Computed values

| Formula | Case | Theory | Remark | Result |
|---|---|---|---|---|
| amorphous HfO2 with 6.7 OH per nm² | reaction [C2H3O2]* + HfCp2Cl2 → Cl* + [C2H3O2]Hf(C5H5)2Cl* (HfCp2Cl2 = dichlorobis(cyclopentadienyl)hafnium) at a full inhibitor layer of acetic acid (bound by AcOH + OH* → C2H3O2* + H2O; 6.7 per nm²), less one molecule per cell,, 1.19 nm² cell, gas at 10 Pa | transition-state theory on r²SCAN+rVV10 | not checked against measurements; an unconfirmed saddle; one patch of a glass that a learned potential made; the product can fall back, so it assumes a further step that takes 1 s; with estimated vibrations | log10(r$_{net}$ / s⁻¹) per site at 150 °C, competing reactions neglected -16.8; log10(r$_{net}$ / s⁻¹) per site at 250 °C, competing reactions neglected -16.2; log10(r$_{net}$ / s⁻¹) per site at 350 °C, competing reactions neglected -15.7 |
| low-density a-InGaZnO$_4$ model with ρ = 5.53 g·cm⁻³ | O atom (bonded to 1 In, 1 Ga and 1 Zn at 1.86 to 2.05 Å), defect-free quenched configuration #3 | r²SCAN with semicore states | such values missed their lab check; a learned potential made the glass | C_Q(¹⁷O) 4.85 MHz |
| amorphous SiO$_2$ surface bearing 4.1 OH groups per nm² | reaction O-H* + Si(nPr)(OMe)3 → O-Si(nPr)(OMe)2* + MeOH (Si(nPr)(OMe)3 = trimethoxy(propyl)silane), surface cell area 1.45 nm², p = 10 Pa | transition-state theory on HSE06-D3(BJ)//r²SCAN+rVV10 | r2SCAN+rVV10 missed its lab check on sticking probabilities; one patch of a glass that a learned potential made; the slab has a lower form | activation energy of the reaction from the adsorbed state, from the local Arrhenius slope at 250 °C 1.41 eV; log10 of the first-order rate constant for reaction of the adsorbed species, in s⁻¹, at 250 °C -1.6; common logarithm of the rate coefficient for the reverse process (per second) at 250 °C 0.2; log10 of the reaction probability per impingement at T = 250 °C -8.3 |
| Mo(cyclo[CCHCHCHCHCH]) adsorbed on Mo(321) precovered with 7.2 C per nm² | 1.11 nm² cell | optB88-vdW//rev-vdW-DF2 | the same calculation in rev-vdW-DF2 missed its lab check on clean surfaces; the surface itself rearranges; the layer rearranges into a higher form than its reference, and a lower one may exist | energy of formation from Mo(s), CH$_4$(g) and H$_2$(g) 4.49 eV; change in E$_{ads}$ with respect to the pristine surface (positive = less strongly bound) -0.30 eV |
| dissociation of adsorbed RuCl(CO) into adsorbed Ru(CO) and Cl on Ru(0001) | - | rev-vdW-DF2 | - | Ru-Cl separation at the saddle point for the dissociating bond 3.11 Å; imaginary frequency of the transition state (magnitude, rigid slab) 70 cm^-1; q$_{Bader}$(ads) at the TS -0.66 e; ZPE correction to the forward barrier -0.01 eV |
| clean Cu(111) | isopropoxodimethylaluminium adsorbed on a full inhibitor layer of butanethiol (bound by BuSH → C4H9S* + ½ H2; 6.1 per nm²), 1.48 nm² supercell | transition-state theory on optB88-vdW//r²SCAN+rVV10 | not checked against measurements; with estimated vibrations | base-10 logarithm of the rate constant for desorption of the intact molecule in s⁻¹ at 150 °C 12.5 |
| an O vacancy in amorphous Ga2O3 | 180-atom sample no. 3 | r²SCAN + transition-state theory | a learned potential made the glass; not checked against measurements | log10 defect diffusivity (cm²/s), 100 °C, E$_F$ at conduction band minimum, trapping at q = 0 -25.1; log10 defect diffusivity (cm²/s), 200 °C, E$_F$ at conduction band minimum, trapping at q = 0 -20.1; log10 defect diffusivity (cm²/s), 300 °C, E$_F$ at conduction band minimum, trapping at q = 0 -16.8; log10 defect diffusivity (cm²/s), 400 °C, E$_F$ at conduction band minimum, trapping at q = 0 -14.5 |
| amorphous In-Ga-Zn-O (In:Ga:Zn = 1:2:1) | O atom (bonded to 2 Ga and 1 Zn at 1.82 to 2.00 Å), defect-free quenched configuration #2 | r²SCAN with semicore states | such values missed their lab check; a learned potential made the glass | C_Q(¹⁷O) -4.06 MHz |
| H-terminated Si(111) (apart from the reaction site) | band of the Si-Ge stretch of GeH3 bonded to Si (mixed with the motion of the slab's own bonds; one mode per cell) at the reacting site after the step GeH4(g) → GeH3* + H* (at two neighbouring top atoms (bare Si and bare Si)), cell area 1.2 nm² | r²SCAN+rVV10 | the product may have lower forms; less sure, as it couples to atoms that were held | wave number (harmonic) 405 cm^-1; harmonic frequency with H replaced by D 405 cm^-1 |
| clean Ir(111) | surface Ir atom (bonded to H and 9 Ir; level with the adsorbate-free surface's top heavy atom) beside the adsorbed product of the step Me* → CH2* + H* (earlier: Me is adsorbed alone), adsorbate coverage of 0.98 per nm² | r²SCAN+rVV10 | the product may have lower forms | Ir–H bond length 1.84 Å; length of the shortest iridium–iridium bond 2.69 Å; maximum Ir–Ir bond length 2.75 Å |